Simulation summary

Task: estimate the HSE06 result for the (Fe$_{\mathrm{i}}$–B$_{\mathrm{Si}}$) defect complex in Si-I (charge 0, spin 3/2, about C3v symmetry, nucleus: Si with 1 B at 2.07 Å and 3 Si at 2.39 Å, 4.33 Å from the atom with the most spin) (remark: the isotropic part lacks core polarization).
Answer: ²⁹Si principal hyperfine coupling constant (smallest in magnitude) -14.4 MHz, ²⁹Si A-tensor principal component of second-largest magnitude -14.4 MHz and largest-magnitude principal value of the ²⁹Si hyperfine tensor -17.1 MHz

Q: What does r2SCAN+rVV10 give for SiMe4 adsorbed on α-cristobalite SiO2(101) with 4.9 single silanols per nm² (coverage 0.61 per nm², intact) (remark: this method missed its lab check)?
A: The E$_{ad}$ (negative values indicate attraction to the surface) is -0.43 eV.

Task: estimate the r2SCAN on HSE06 geometries result for the point defect N$_{\mathrm{O}}$ in Ga1 In1 O4 Zn1 (No. 10) (Ga and Zn ordered in rows, charge +1, spin 1, on the O site with 2 Ga and 2 Zn at a mean 1.99 Å, about Cs symmetry, nucleus: Ga with 4 O at 1.87 to 2.19 Å and 1 N at 1.95 Å, 1.95 Å from the atom with the most spin) (remark: this charge is never the stable one).
Answer: ⁶⁹Ga quadrupole coupling constant 12.4 MHz and Voronoi spin population of the atom -0.010 electrons

Q: What does r2SCAN-D4//PBE0-D3(BJ) give for the gas-phase reaction Ta(iPr)F4 → TaF4 + iPr?
A: The bond dissociation enthalpy, ΔH_298 is 244.1 kJ mol⁻¹.

Q: What does r2SCAN+rVV10//rev-vdW-DF2 give for the reaction SiCl* → Cl* + Si* on Mo/Si-terminated tetragonal MoSi2(110) (remark: the same calculation in rev-vdW-DF2 missed its lab check; an earlier saddle may be higher)?
A: The activation energy (E$_{a}$) relative to the adsorbed reactant state is 0.18 eV.

Q: What does r2SCAN give for a Zn atom (bonded to 4 O; 3.85 Å from the defect) at an O vacancy (charge +2; the missing O was bonded to 1 In, 1 Ga and 1 Zn; nearest metals Zn at 2.1 Å, Ga at 2.4 Å, In at 2.5 Å, In at 3.0 Å and Zn at 3.0 Å) in amorphous In-Ga-Zn oxide (In:Ga:Zn = 4:2:3) (remark: such values missed their lab check; a learned potential made the glass)?
A: The ⁶⁷Zn NMR quadrupolar coupling parameter C_Q is 20.7 MHz and the η (EFG) is 0.74.

Q: What does ωB97M-V//ωB97X-D3(BJ) give for the gas-phase dissociative ionization e⁻ + La(vinyl)Cl2 → LaCl2 + C2H3⁺ + 2 e⁻ (remark: not checked against measurements)?
A: The 0 K thermochemical limit for the reaction is 12.00 eV.

Task: estimate the r2SCAN+rVV10 result for a vacuum-separated HfO$_{2}$ (-111) slab containing 8 cation layers and constructed from the monoclinic structure (space group P21/c) (unpassivated) (remark: not checked against measurements).
Answer: effective CN in cation plane 1, numbered from the surface inward and averaged over both faces 5.8, effective CN in cation plane 2, numbered from the surface inward and averaged over both faces 6.8, effective CN in cation plane 3, numbered from the surface inward and averaged over both faces 6.8 and effective CN in cation plane 4, numbered from the surface inward and averaged over both faces 6.8

Q: What does rev-vdW-DF2 give for the (110) facet of CoAl, Al/Co-terminated, with adsorbed OH (surface cell area 0.91 nm²) (remark: not checked against measurements; the surface itself rearranges; the program warned about an electronic state)?
A: The average formation energy per adsorbate at a coverage of 13.2 nm⁻², relative to gas-phase H$_{2}$O and H$_{2}$ is -0.87 eV.

Task: estimate the r2SCAN with half a core hole result for an O atom (neighbours Ga at 1.90 Å (which has 4 O), Ga at 2.00 Å (4 O), Ga at 2.12 Å (4 O), Ga at 2.14 Å (5 O); 2.28 Å from the defect) at an O vacancy (charge 0; the missing O was bonded to 3 Ga; nearest metals Ga at 1.5 Å, Ga at 1.7 Å, Ga at 2.0 Å, Ga at 2.8 Å and Ga at 3.1 Å) in amorphous Ga2O3 (1 eV broadening, energy scale calibrated to ZnO's measured peak) (remark: such values missed their lab check; a learned potential made the glass).
Answer: photon energy at which the O K-edge absorption cross section first reaches 0.25 Mb 532.46 eV, center of gravity of the O K-edge absorption from 528 to 548 eV 538.72 eV, photon energy of the 1st of 3 absorption maxima at the oxygen K edge 534.8 eV, O K-edge absorption peak energy (2nd of 3 peaks) 537.3 eV and energy of the 3rd of 3 absorption maxima at the oxygen K edge 541.0 eV

Task: estimate the PBEsol result for tetragonal (P42/nmc) ZrO2 with Lu on 12.5% of the cation sites and Ta on 12.5% of the cation sites (stress-free, one quasi-random Zr24Lu4Ta4O64 cell) (remark: not checked against measurements).
Answer: shortest lattice parameter of the pseudocubic cell 5.082 Å, intermediate edge length of the pseudocubic cell 5.098 Å and longest edge of the pseudocubic cell 5.170 Å

Q: What does PW6B95-D3(BJ)//ωB97X-D3(BJ) give for the gas-phase reaction HfI4 + Si(CH3)(OSiH3)3 → Hf(CH3)I3 + SiI(OSiH3)3 (second reactant: a molecular model of a methyl; surface modeled: a low-k organosilicate) (remark: not checked against measurements; another of the model's groups binds in the highest saddle, which may lie too low)?
A: The ΔH‡(298 K) relative to separated reactants on the singlet surface is 113.9 kJ mol⁻¹.